Calculated properties

hexagonal LaAuCd (P-62m); Meep, on r²SCAN; wire-grid extinction ratio at 193 nm: 13.8 dB; wire-grid transmittance at 193 nm: 25 %
defect chalcopyrite ZnAl2Te4; Meep, on r²SCAN with the gap of HSE06; wire-grid extinction ratio at 193 nm: 21.4 dB; wire-grid transmittance at 193 nm: 32 %
orthorhombic GdCrO3; Meep, on r²SCAN with the gap of HSE06; wire-grid extinction ratio at 193 nm: 13.9 dB; wire-grid transmittance at 193 nm: 35 %
PmHg2Te (Cmcm); Meep, on r²SCAN+rVV10; wire-grid extinction ratio at 193 nm: 13.2 dB; wire-grid transmittance at 193 nm: 26 %
rhombohedral CoRu2S4 (R3m); Meep, on r²SCAN; wire-grid extinction ratio at 193 nm: 25.6 dB; wire-grid transmittance at 193 nm: 28 %
mcconnellite (CuCrO2); Meep, on r²SCAN+U with the gap of HSE06; wire-grid extinction ratio at 193 nm: 31.3 dB; wire-grid transmittance at 193 nm: 28 %
orthorhombic Ca3Ga4O9 (Cmm2); Meep, on r²SCAN with the gap of HSE06; wire-grid extinction ratio at 193 nm: 7.6 dB; wire-grid transmittance at 193 nm: 62 %
orthorhombic TiPt2 (Immm); Meep, on r²SCAN; wire-grid extinction ratio at 193 nm: 15.4 dB; wire-grid transmittance at 193 nm: 29 %
tetragonal LiAlGeTe4 (I-4); Meep, on r²SCAN with the gap of HSE06; wire-grid extinction ratio at 193 nm: 23.1 dB; wire-grid transmittance at 193 nm: 29 %
fluorite CdF2, gap: G0W0, wavelength: 193, period: 100, width: 30, height: 150; Meep, on r²SCAN with the gap of G0W0 from r²SCAN; wire-grid extinction ratio at 193 nm: 0.1 dB; wire-grid transmittance at 193 nm: 97 %
cubic Li2Ni3F8 (P4_332); Meep, on r²SCAN+U with the gap of HSE06; wire-grid extinction ratio at 193 nm: 0.5 dB; wire-grid transmittance at 193 nm: 93 %
CsCl-type ScCo; Meep, on r²SCAN; wire-grid extinction ratio at 193 nm: 9.6 dB; wire-grid transmittance at 193 nm: 26 %